DFT results

tetragonal Mn$_2$SrC$_2$ (100) surface [#139], 3.5 Å thick; DFT (PBEsol); surface energy: 2.02 J/m2
monoclinic MoTa$_3$ [#12]; hybrid DFT (HSE06) (remark: doubtful: it includes the strain energy of another functional's geometry); formation energy: -0.11 eV/atom
BaSrZnP2 [Cmc21]; sX-LDA; theoretical smallest direct gap: 1.052 eV
hexagonal Hf$_6$Si$_2$P (10$\bar{1}$0) surface [#189], 18.6 Å thick; DFT (r2SCAN); mean distance to the nearest neighbour: 2.701 Å; distance between the film's outermost nuclei: 17.13 Å; shortest distance between two atoms: 2.600 Å
Pt4S4Se3Te [Pm], Bi substituting for S (site 3 of 4), 1 in 8; r2SCAN+D3(BJ)-ATM (remark: doubtful: it includes the strain energy of another functional's geometry); substitution energy: 0.64 eV
tetragonal InAg$_2$Y$_5$ [#140], Hg$_{In}$, 1/4 substitution; DFT (r2SCAN); substitution energy: 0.34 eV
rhombohedral ordered Ta$_{0.5}$Nb$_{0.5}$C (11$\bar{2}$0) surface [#160], 4.6 Å thick; DFT (PBEsol); density of states within about 0.2 eV of the Fermi level: 0.490 states/eV per atom
trigonal PtK$_2$C$_6$N$_6$ [#162], Ge$_{C}$, 1/18 substitution; DFT (PBEsol); theoretical widest gap near the Fermi level: 3.048 eV; theoretical gap between filled and empty levels: 3.048 eV
Nb4AlC3 [P63/mmc]; SOGGA; density of states within about 0.4 eV of the Fermi level: 0.312 states/eV per atom
hexagonal BeO (0001) surface [#176], 5.5 Å thick; DFT (PBEsol); surface energy: 1.29 J/m2
Ba2TaRuO6 [P4/mmm]; BEEF-vdW; density of states within about 0.4 eV of the Fermi level: 0.276 states/eV per atom; spin polarisation near the Fermi level: -5.53 %; largest spin moment on one atom: 0.321 μB
Cu2CdGeSe2Te2 [Fmm2], Ag substituting for Cu, 25% Ag; OFR2; density of states within about 0.4 eV of the Fermi level: 0.143 states/eV per atom
Ca3Mg2Al7, (100) film, about 14 Å thick (on the ordered crystal's own axes), with Ga for the outermost Al; DFT (PBEsol) (remark: doubtful: a label or description may not fit the structure that was computed); height between the outermost atoms: 12.66 Å; distance from a replaced site to the nearest atom of the rest of the film: 2.740 Å
orthorhombic NbLi$_3$O$_4$ [#31]; r2SCAN0; theoretical widest gap near the Fermi level: 8.250 eV; theoretical gap between filled and empty levels: 8.250 eV
Pt3CuAl6 [P3m1], (11-20) surface, 8.4 Å film; HSE03 (remark: doubtful: it includes the strain energy of another functional's geometry); surface energy: 1.46 J/m2
trigonal MnTe$_2$ [#164], Fe$_{Mn}$, 1/9 substitution; DFT (LDA); density of states within about 0.4 eV of the Fermi level: 0.763 states/eV per atom; spin polarisation near the Fermi level: -17.48 %; net spin moment of the cell: 25.71 μB; largest spin moment on one atom: 3.211 μB